{"formula": "RbNbSeS2", "sg": "Cmc21", "case": "gap: HSE06, wavelength: 589, thickness: 500", "xc": "an independent-particle absorption spectrum (r²SCAN, shifted to HSE06's gap)", "theoretical absorption onset offset E_onset − E_g [eV]": 0.60, "absorption coefficient at 589 nm [per μm]": 14.01, "theoretical maximum solar cell efficiency for a film 500 nm thick [%]": 11.7, "RI at 589 nm": 2.82, "Δn at 589 nm": 0.144}
{"formula": "sodium tin iodide (Na2SnI4)", "sg": "P-1", "case": "gap: HSE06, wavelength: 589, thickness: 500", "xc": "an independent-particle absorption spectrum (r²SCAN, shifted to HSE06's gap)", "theoretical absorption onset offset E_onset − E_g [eV]": 0.03, "RI at 589 nm": 2.45, "Δn at 589 nm": 0.506}
{"formula": "magnesium titanium chloride (MgTiCl6)", "sg": "R3", "case": "gap: G0W0, wavelength: 238, thickness: 500", "xc": "an independent-particle absorption spectrum (r²SCAN+rVV10, shifted to G0W0's gap)", "theoretical absorption onset offset E_onset − E_g [eV]": 0.00, "RI at 238 nm": 2.20, "Δn at 238 nm": 0.740}
{"formula": "BaBO2(OH)", "sg": "P21/c", "case": "gap: HSE06, wavelength: 589, thickness: 500", "xc": "an independent-particle absorption spectrum (r²SCAN, shifted to HSE06's gap)", "theoretical absorption onset offset E_onset − E_g [eV]": 0.49, "RI at 589 nm": 1.72, "Δn at 589 nm": 0.120}
{"formula": "LiBrO3·H2O", "sg": "P1", "case": "gap: HSE06, wavelength: 589, thickness: 500", "xc": "an independent-particle absorption spectrum (r²SCAN, shifted to HSE06's gap)", "theoretical absorption onset offset E_onset − E_g [eV]": 0.60, "spread in the absorption edge across light polarizations [eV]": 0.05, "absorption coefficient at 589 nm [per μm]": 0.00, "theoretical maximum solar cell efficiency for a film 500 nm thick [%]": 0.0, "RI at 589 nm": 1.75, "Δn at 589 nm": 0.285}
{"formula": "Li2SeCl6", "sg": "P1", "case": "gap: HSE06, wavelength: 589, thickness: 500", "xc": "an independent-particle absorption spectrum (r²SCAN+rVV10, shifted to HSE06's gap)", "theoretical absorption onset offset E_onset − E_g [eV]": 0.15, "spread in the absorption edge across light polarizations [eV]": 0.10, "absorption coefficient at 589 nm [per μm]": 0.00, "theoretical maximum solar cell efficiency for a film 500 nm thick [%]": 0.7, "RI at 589 nm": 2.28, "Δn at 589 nm": 0.057}
{"formula": "sodium barium copper oxide (NaBaCuO3)", "sg": "Cmcm", "case": "gap: HSE06, wavelength: 675, thickness: 500", "xc": "an independent-particle absorption spectrum (r²SCAN+rVV10, shifted to HSE06's gap)", "theoretical absorption onset offset E_onset − E_g [eV]": 0.06, "spread in the absorption edge across light polarizations [eV]": 0.10, "theoretical maximum solar cell efficiency for a film 500 nm thick [%]": 26.4}
{"formula": "ordered AgI0.75Br0.25", "sg": "Pm-3m", "case": "gap: HSE06, wavelength: 589, thickness: 500", "xc": "an independent-particle absorption spectrum (r²SCAN+rVV10, shifted to HSE06's gap)", "theoretical absorption onset offset E_onset − E_g [eV]": 2.33, "spread in the absorption edge across light polarizations [eV]": 0.00, "absorption coefficient at 589 nm [per μm]": 0.00, "theoretical maximum solar cell efficiency for a film 500 nm thick [%]": 0.4, "RI at 589 nm": 2.60, "Δn at 589 nm": 0.000}